PET-MAD-S 1.6 (machine-learned potential) predicts that a neutral vacant copper site (next to 1 Ag, 3 Au, 2 Cu and 4 Sn) in AgAu$_{3}$Cu$_{2}$Sn$_{2}$ (space group Pm) (32-atom simulation cell, with respect to the elemental phases) has a formation energy of 0.18 eV.

DFT (LDA) gives a tantalum substitutional on indium in cubic indium(III) phosphide (space group F-43m) (1 in every 16 substituted) a net spin moment of the cell of 1.926 μB and a largest spin moment on one atom of 0.869 μB.

DFT (LDA) predicts that a neutral vacant yttrium site in YCu$_{4}$P$_{2}$ (space group P4$_{2}$/mnm) (28-atom simulation cell, with respect to the elemental phases) (remark: doubtful: it includes the strain energy of another functional's geometry) has a formation energy of 4.20 eV.

DFT-PBEsol gives RuNiSi (space group P3m1) a density of states within about 0.4 eV of the Fermi level of 0.603 states/eV per atom, a shear modulus (Hill average) of 66.85 GPa, a Young's modulus (Hill average) of 184.6 GPa, an elastic constant C11 of 399.9 GPa, an elastic constant C12 of 239.1 GPa and an elastic constant C13 of 163.0 GPa.

rVV10 gives a neutral tungsten antisite on the tellurium site (site 3 of 3) in W$_{3}$MoS$_{5}$Te$_{3}$ (space group Cm) (supercell of 24 atoms) (remark: doubtful) a net spin moment of the cell of 0.156 μB and a largest spin moment on one atom of 0.050 μB.

DFT-PBEsol gives a (001) film of NiCu (about 12 Å thick, with Mn for the outermost Cu) a mean distance to the nearest neighbour of 2.451 Å, a height between the outermost atoms of 10.72 Å and a distance from a replaced site to the nearest atom of the rest of the film of 2.497 Å.

DFT-HSE06 predicts that a (100)-oriented surface of TiMn$_{2}$Ga$_{5}$ (space group I4/mmm) (7.6-Å-thick slab) has a net magnetic moment of 0.97 μB per atom.

DFT-r2SCAN predicts that ScAl5As5Se (space group P1) has a longitudinal speed of sound in a polycrystal of 5.866 km/s, a transverse speed of sound in a polycrystal of 3.412 km/s and an elastic Debye temperature of 423.5 K.

DFT-r2SCAN predicts that a 2D form of cobalt(II) fluorosulfate (CoS$_{2}$O$_{6}$F$_{2}$) (space group P-3) (1-layer) has an electron affinity of 4.63 eV.

DFT-PBEsol predicts that a thin film exposing the (100) face of ordered W$_{0.75}$Mo$_{0.25}$C (~7 Å thick ({11-20} of the parent hexagonal lattice), outermost Mo replaced by Cr) has a density of states within about 0.2 eV of the Fermi level of 0.440 states/eV per atom.

HISS gives ordered W$_{0.125}$Mo$_{0.875}$ (space group R-3m) a density of states within about 0.4 eV of the Fermi level of 0.398 states/eV per atom.

HISS gives a (10-11)-oriented surface of Ti$_{3}$In$_{2}$ (space group R-3m) (7.8-Å-thick slab) a density of states within about 0.2 eV of the Fermi level of 0.455 states/eV per atom, a spin polarisation near the Fermi level of -22.48 % and a largest spin moment on one atom of 1.487 μB.

HISS predicts that the (110) surface of Ta3Mo2Fe (space group P4/mmm) (8.9 Å film) has a density of states within about 0.2 eV of the Fermi level of 0.546 states/eV per atom, a spin polarisation near the Fermi level of 1.94 % and a largest spin moment on one atom of 2.806 μB.

DFT (LDA) gives a 2D form of SnTeS$_{4}$ (space group P2/m) (1-layer) a computed band gap of 0.67 eV.

DFT (LDA) predicts that CuGaBr$_{4}$ (space group I-4) has a computed widest gap near the Fermi level of 1.585 eV and a computed gap between filled and empty levels of 1.585 eV.

MGGAC predicts that NbIrCo$_{4}$ (space group F-43m) has a density of states within about 0.4 eV of the Fermi level of 0.913 states/eV per atom, a spin polarisation near the Fermi level of -59.51 % and a largest spin moment on one atom of 1.970 μB.